Calculated properties

an O vacancy in amorphous InGaZnO4, 168-atom sample no. 4 by HSE (remark: a learned potential made the glass; not checked against measurements) → effective long-range hopping barrier with the deepest site as energy zero, charge +2 1.52 eV
oxygen vacancy in amorphous indium–gallium–zinc oxide (In:Ga:Zn atomic ratio 5:1:6), independent structural model 5 with 162 atoms by HISS (remark: a learned potential made the glass; not checked against measurements) → effective long-range hopping barrier with the deepest site as energy zero, charge +2 1.27 eV
interstitial H in amorphous In-Zn-O with an In/Zn atomic ratio of 1/5, independent structural model 1 with 150 atoms by HISS (remark: a learned potential made the glass; the activation energy is too high, to judge by measurements) → effective long-range hopping barrier with the deepest site as energy zero, charge +1 1.49 eV
an O vacancy in amorphous Ga2O3, 180-atom sample no. 7 by DD-PBE0 (remark: a learned potential made the glass; not checked against measurements; corrected for the glass's own relaxation) → effective long-range hopping barrier with the deepest site as energy zero, charge +2 1.76 eV
O-vacancy defect in an a-In-Zn-O film composition of In:Zn = 1:3 (atomic), independent structural model 7 with 153 atoms by DD-PBE0 (remark: a learned potential made the glass; not checked against measurements; corrected for the glass's own relaxation) → effective long-range hopping barrier with the deepest site as energy zero, charge +2 1.29 eV
O-vacancy defect in an a-In-Zn-O film composition of In:Zn = 2:1 (atomic), independent structural model 3 with 168 atoms by HSE (remark: a learned potential made the glass; not checked against measurements; corrected for the glass's own relaxation; a lower path may be missing) → effective long-range hopping barrier with the deepest site as energy zero, charge +2 1.21 eV
H interstitial in 3:1:1 (In:Ga:Zn) amorphous In-Ga-Zn oxide, independent structural model 5 with 168 atoms by HSE (remark: a learned potential made the glass; the activation energy is too high, to judge by measurements) → effective long-range hopping barrier with the deepest site as energy zero, charge +1 1.35 eV
oxygen vacancy in amorphous indium–gallium–zinc oxide (In:Ga:Zn atomic ratio 1:2:1), independent structural model 5 with 171 atoms by HISS (remark: a learned potential made the glass; not checked against measurements; corrected for the glass's own relaxation) → effective long-range hopping barrier with the deepest site as energy zero, charge +2 1.81 eV
interstitial H in amorphous In-Zn-O with an In/Zn atomic ratio of 1/2, independent structural model 5 with 156 atoms by HSE (remark: a learned potential made the glass; the activation energy is too high, to judge by measurements) → effective long-range hopping barrier with the deepest site as energy zero, charge +1 1.34 eV
H interstitial in 1:3:6 (In:Ga:Zn) amorphous In-Ga-Zn oxide, independent structural model 2 with 154 atoms by HSE (remark: a learned potential made the glass; the activation energy is too high, to judge by measurements) → effective long-range hopping barrier with the deepest site as energy zero, charge +1 1.30 eV
an O vacancy in amorphous Ga-Zn oxide (Ga:Zn = 1:2), 156-atom sample no. 6 by r²SCAN (remark: a learned potential made the glass; not checked against measurements) → effective long-range hopping barrier with the deepest site as energy zero, charge +2 1.18 eV
interstitial H in amorphous In2O3, 180-atom sample no. 5 by HISS (remark: a learned potential made the glass; the activation energy is too high, to judge by measurements) → effective long-range hopping barrier with the deepest site as energy zero, charge +1 1.57 eV